Computed values

monolayer MoS2, recoil ejection of Mo from the surface, PKA: Mo with 6 Mo–S bonds to the surface, depth from topmost atom: 1.56 Å, direction: outward normal, cell: 1.40 nm², temperature: 0 K by r²SCAN molecular dynamics (remark: not checked against measurements) -> estimated kinetic energy remaining in the outward motion of Mo once free of the surface, given a recoil of 20.74 eV 0.02 eV, estimated kinetic energy remaining in the outward motion of Mo once free of the surface, given a recoil of 21.88 eV 0.16 eV, estimated kinetic energy remaining in the outward motion of Mo once free of the surface, given a recoil of 23.08 eV 0.66 eV, outward translational energy of desorbed MoS (estimated, 24.35 eV recoil) 0.32 eV
interstitial C near the interface between nitrided SiO2 and the polar faces of 4H-SiC, 1.2 Å into the amorphous SiO2 from interface 1, the Si face, (0001), of 4H-SiC against nitrided SiO2, bonded to 1 C + 1 H at charge +2, bonded to 1 C + 1 H + 2 Si at charge -2 by HISS (remark: one site in one model; a metastable level in HSE06; the defect moves or rebonds away from this site; the same calculation in HSE06 missed its lab check) -> defect level (0/-1) above EV of 4H-SiC 3.55 eV, defect level (-1/-2) above EV of 4H-SiC 3.59 eV
monoclinic hafnia [P2_1/c, no. 14], La_Hf-Nb_Hf complex, charge -1, spin 1/2, about C1 symmetry, nucleus: O with 1 Nb at 2.04 Å and 2 Hf at 2.07 to 2.12 Å, 2.04 Å from the atom with the most spin by DFT-HSE06 (remark: the sign means little, as η is near 1) -> ¹⁷O NQCC 1.74 MHz, quadrupole asymmetry parameter 0.98
amorphous In-Ga-Zn-O (In:Ga:Zn = 2:3:1), O atom (bonded to 3 Ga at 1.88 to 1.96 Å), sample 6, generated by quenching, no defect introduced by DFT-r2SCAN (remark: such values missed their lab check; a learned potential made the glass) -> ¹⁷O quadrupole coupling C_Q (eQV_zz/h) 6.05 MHz, η (EFG) 0.37
amorphous GaZnO_x (Ga/Zn = 2/1), Zn atom (bonded to 4 O; 3.36 Å from the defect) at interstitial H (charge -1; as H on metal; nearest metals Ga at 1.6 Å, Zn at 1.8 Å, Ga at 3.0 Å, Ga at 3.1 Å and Ga at 3.2 Å) by DFT-r2SCAN (remark: not checked against measurements; a learned potential made the glass; usually not the lowest form at this charge; includes a lasting rearrangement of the glass; without the cell's charged background, about 0.2 eV higher per unit of positive charge; with the core hole its sign may differ) -> Zn 1s binding energy shift without final-state effects, relative to the Zn average in the defect-free film -0.34 eV, Zn 1s binding energy shift in the initial-state approximation, relative to the same atom without the defect -0.14 eV
Ta [Im-3m], Ga on Ta's site at the 1/2⟨111⟩ edge dislocation, Burgers vector 1/2⟨111⟩, line along ⟨112⟩, glide plane (110), one defect per 8.0 Å of line by r²SCAN on PBEsol geometries (remark: this method missed its lab check) -> defect–dislocation binding energy, positive for attraction 0.63 eV
fcc nickel, Co_Ni-V_Ni complex, most stable configuration on the diffusion path by RPBE (remark: a rival form or path lies close; this method missed its lab check) -> principal value of the isotropic elastic dipole tensor, P (positive = expansive) -4.4 eV
the reaction CH3C(CH2)N* → CH3C(CH)N* + H* on Ni/Si-terminated NiSi(010) (axes b < a < c) by rev-vdW-DF2 (remark: not checked against measurements) -> ΔrE for separately adsorbed species 0.14 eV
melt-quenched amorphous InGaZnO4 (quench rate 3 K/ps), O atom (neighbours Ga at 1.79 Å (which has 4 O), Zn at 1.90 Å (4 O), In at 2.15 Å (6 O)), defect-free quenched configuration #5, spectral broadening 1 eV, measured ZnO peak used as the energy calibration standard by LAK with a full core hole on r²SCAN geometries (remark: not checked against measurements; a learned potential made the glass) -> O K-edge absorption cross section at the 1st of 2 peaks 1.16 Mb, cross section at the 2nd of 2 maxima in the O K-edge NEXAFS 0.92 Mb
Cl adatom defect in free-standing monolayer SnO by DFT-HSE06 (remark: such sites, shapes and spins missed their lab check) -> spin magnetic moment per supercell, charge state -2 1 Bohr magnetons, shortest Cl–Sn bond length, charge state -2 2.59 Å, height of the Cl atom above the outermost atomic plane (q = -2) 1.92 Å, Cl Bader charge, charge state -2 -0.76 e
loss of one F atom from adsorbed SiFI2 to the Co/Si-terminated CoSi2(110) surface, leaving SiI2* and F* by rev-vdW-DF2 (remark: not checked against measurements; an adsorbate has partly split) -> ΔrE for separately adsorbed species 0.27 eV
HZO (HfZrO4) [Pc, no. 7], Ag_Hf center, polar orthorhombic phase, Hf and Zr in alternate (001) planes, charge +1, spin 1, about C1 symmetry, nucleus: O with 2 Hf at 2.13 to 2.30 Å, 2 Zr at 2.15 to 2.30 Å and 1 O at 2.35 Å, 2.35 Å from the atom with the most spin by PBEsol on HSE06 geometries (remark: a lower, rearranged state exists) -> isotropic part of the ¹⁷O hyperfine tensor -8.84 MHz, anisotropic ¹⁷O hyperfine coupling constant b (A∥ = a + 2b) -12.2 MHz, ¹⁷O NQCC 2.06 MHz, spin density integrated over the atom's Voronoi cell 0.153 electrons
gas-phase reaction Hf(CH3)2Cp2 + SiH(NH2)3 → HfH(CH3)2Cp + Si(NH2)3(cyclo[CHCHCHCHCH]), second reactant: a molecular model of a hydride on nitride; surface modeled: silicon nitride by ωB97X-D3(BJ) (remark: another of the model's groups binds in the highest saddle, which may lie too low) -> molar activation entropy from infinitely separated reactants along the singlet reaction path at 1 bar and 298 K -211.4 J/(mol K), vibrational zero-point component of Δ‡H on the singlet PES referenced to the separated reactants 8.5 kJ mol⁻¹
CoO(100) at zero adsorbate coverage, reaction Co* + 2 HCl(g) + NH3(g) → Co vacancy holding 2 H + CoCl2(NH3)(g) at a top Co atom (originally bonded to 5 O), lateral cell area of 1.42 nm² by RPBE//r²SCAN+rVV10 (remark: not checked against measurements; a structure isn't fully relaxed) -> total reaction energy per atom removed -1.57 eV
m-zirconium dioxide, Ge_Zr-Nb_Zr complex, charge -2, spin 1/2, about C1 symmetry, nucleus: Ge with 3 O at 1.95 to 2.02 Å, part of the defect, 3.09 Å from the atom with the most spin by PBEsol on HSE06 geometries (remark: the isotropic part lacks core polarization) -> ⁷³Ge isotropic HF parameter a 5.03 MHz, ⁷³Ge dipolar hyperfine constant T (A∥ = a_iso + 2T) -0.29 MHz
initially bare TiN(100), after adsorbing 8.4 S per nm², reaction 1/2 S2(g) → S(surface), 0.71 nm² cell by r²SCAN+rVV10 (remark: not checked against measurements; a rebuilt layer, which a real surface needn't reach; the slab may be too thin) -> mean reaction energy between zero coverage and this coverage -1.41 eV, interval-averaged reaction energy (coverage from 5.6/nm² to the current coverage) -1.23 eV
amorphous GaZnO_x (Ga/Zn = 5/1), Zn atom (bonded to 4 O; 2.95 Å from the defect) at interstitial H (charge -1; as a hydroxyl; nearest metals Ga at 2.3 Å, Ga at 2.3 Å, Zn at 3.0 Å, Ga at 3.0 Å and Ga at 3.1 Å) by LAK on r²SCAN geometries (remark: such values missed their lab check; a learned potential made the glass; the structure isn't a minimum in HSE06; metals trap two of the electrons) -> nuclear quadrupole coupling constant C_Q of ⁶⁷Zn 24.0 MHz
rutile tin dioxide, Ga_Sn-N_O complex, charge -1, spin 1/2, about C2v symmetry, nucleus: O with 3 Sn at 2.06 to 2.08 Å, 2.97 Å from the atom with the most spin, mean of 4 alike by DFT-HSE06 -> isotropic part of the ¹⁷O hyperfine tensor -2.42 MHz, anisotropic ¹⁷O hyperfine coupling constant b (A∥ = a + 2b) -2.06 MHz, ¹⁷O NQCC 6.52 MHz, quadrupole asymmetry parameter 0.06, spin density integrated over the atom's Voronoi cell 0.010 electrons, p-orbital spin population in the atom's PAW sphere 0.008 electrons
gallium interstitial close to the amorphous HfO2/amorphous In3GaZn2O8 interface, 0.0 Å into the amorphous In3GaZn2O8 from interface 2, bonded to 4 O at charge +3, bonded to 1 Ga + 3 O at charge +1, Fermi level at the VBM of amorphous In3GaZn2O8, against α-Ga by DFT-HSE06 (remark: one site in one model; includes a wider rearrangement of the stack; not converged with the cell's size; a hybrid's energy for a metal is a doubtful reference; not checked against measurements) -> E_f (q = +3) -7.30 eV, E_f (q = +2) -3.23 eV, E_f (q = +1) -1.06 eV
a-Si3N4 surface at coverages of 4.3 nm⁻² for NH2 and 4.3 nm⁻² for NH, etch step (*N)3Si(NH2) + HF(g) + NH3(g) → (*N)2SiF(NH2) + *NH + NH3(g) (HF breaking the Si-N back bond, with NH3 as the proton's relay), at the Si atom initially coordinated to four N atoms at 1.72, 1.75, 1.77 and 1.77 Å, breaking the 1.77 Å bond, 1.16 nm² supercell by HSE06-D3(BJ)//r²SCAN+rVV10 (remark: r2SCAN+rVV10 missed its lab check on barriers; a higher saddle may lie on the way; its edge-sharing tetrahedra may be unusually reactive; one patch of a glass that a learned potential made; one site of one small amorphous model; the barrier may be largely the molecule's release from another site; the surface is metastable, as it has a lower form) -> reaction barrier measured from the adsorbed initial state 2.31 eV
wurtzite zinc oxide, V_O-V_Zn complex, M_tot = 1 μ_B at q = +1, M_tot = 0 μ_B at q = 0 by DD-r²SCAN -> total mass-weighted distortion ΔQ (+1/0) 2.77 amu^½ Å, largest single-atom relaxation between charge states +1 and 0 0.17 Å
S-doped monoclinic HfO2 (P21/c) with S on 1.56% of anion sites, unstrained Hf32O63S supercell by DFT (LDA) (remark: not checked against measurements) -> ε∞ (mean) 5.12
GeO2 on Ge(001), O atom (bonded to 1 H at 0.96 Å and 1 Ge at 1.73 Å with an angle of 117°; bonded to the added H; 2.0 Å into the amorphous GeO2 from the interface) at interstitial H (charge -1; 2.6 Å into the amorphous GeO2 from the interface) in a stack by r²SCAN ΔSCF on HSE06 geometries (remark: atoms' shifts narrowly missed their lab check; one small model of the interface; atoms move off their sites; the H stays a proton, with its electrons on the stack's own atoms) -> ΔBE (O 1s, same atom, with defect minus without) 0.87 eV
amorphous In-Ga-Zn-O (In:Ga:Zn = 3:1:1), Ga atom (bonded to 6 O; to 5 O without the defect; 2.40 Å from the defect) at interstitial H (charge +1; as a hydroxyl; nearest metals Ga at 2.4 Å, Zn at 2.4 Å, Zn at 2.7 Å, In at 3.0 Å and In at 3.2 Å) by DFT-r2SCAN (remark: such values missed their lab check; a learned potential made the glass) -> C_Q(⁷¹Ga) -7.6 MHz, η (EFG) 0.82
amorphous InZnO_x (In/Zn = 1/3), Zn atom (bonded to 4 O at 1.96 to 2.01 Å), sample 5, generated by quenching, no defect introduced by DFT-r2SCAN (remark: such values missed their lab check; a learned potential made the glass) -> nuclear quadrupole coupling constant C_Q of ⁶⁷Zn 19.9 MHz, η (EFG) 0.53
ZrC [Fm-3m], W migration by the interstitial mechanism by RPBE on r²SCAN geometries (remark: not checked against measurements) -> migration energy for three-dimensional diffusion 1.10 eV, solution energy at the highest saddle point, relative to bulk W 9.54 eV
Rh(acac)3* + O* → Rh(CH3C(O)CHC(CH2)O)(acac)2* + OH* on Rh(100), acac: acetylacetonate by RPBE//rev-vdW-DF2 (remark: this method puts whole depositions too far uphill) -> ΔrE for separately adsorbed species -0.74 eV
amorphous InGaO_x (In/Ga = 1/1), O atom (bonded to 2 In and 1 Ga; 2.42 Å from the defect) at interstitial H (charge -1; as a hydroxyl; nearest metals Ga at 2.3 Å, Ga at 2.6 Å, In at 2.6 Å, In at 2.9 Å and Ga at 3.1 Å) by DFT-r2SCAN (remark: such values missed their lab check; a learned potential made the glass; metals trap two of the electrons, and in HSE06 such forms are almost never as stable as charge +1; includes a lasting rearrangement of the glass) -> ¹⁷O quadrupole coupling C_Q (eQV_zz/h) 5.10 MHz, η (EFG) 0.62
amorphous In-Ga-Zn-O (In:Ga:Zn = 10:1:1), O atom (of a hydroxyl; neighbours In at 2.15 Å (which has 5 O), In at 2.16 Å (5 O), In at 2.33 Å (6 O); H at 0.968 Å; 0.97 Å from the defect) at interstitial H (charge +1; as a hydroxyl; nearest metals In at 2.7 Å, In at 2.7 Å, In at 2.9 Å, Zn at 3.1 Å and In at 3.1 Å) by LAK ΔSCF on r²SCAN geometries (remark: a learned potential made the glass; without the cell's charged background, about 0.2 eV higher per unit of positive charge) -> O 1s core-level binding energy shift relative to the O average in the defect-free film 2.12 eV
SiMe3(NMe2) adsorbed on bare tetragonal W2N(001), of the β-Mo2N type, adsorbed without dissociation, 0.68/nm² by rev-vdW-DF2 (remark: the same calculation in r2SCAN+rVV10 missed its lab check; the surface is metastable, as it has a lower form; at best metastable, as a reacted form is lower in r2SCAN+rVV10) -> adsorption energy (negative if bound) -1.46 eV
Si(001)-(2×1):H surface, those unreacted Si-H bonds that were held in place (14 per cell) around the step H* + H* → H2(g) (with one atom from each of two neighbouring top atoms that aren't dimerised (SiH-H and SiH-H); each site atom also has an outer H), lateral cell size 2.4 nm² by finite-field PBEsol (remark: not checked against measurements; each bond is taken as a local mode) -> summed IR stretch intensity (before the step, E ⊥ surface) 182 km/mol
BP (F-43m) with 6.25% of the P atoms replaced by Te (2.7×10²¹ cm⁻³), periodically doped with neutral impurities, r2SCAN cell parameters from before doping by DFT-r2SCAN (remark: not checked against measurements) -> mean stress-free linear lattice strain 0.974 %, fractional lattice constant change divided by dopant number density 3.64 Å3, calculated strain-only band gap change ΔEg on doping 0.040 eV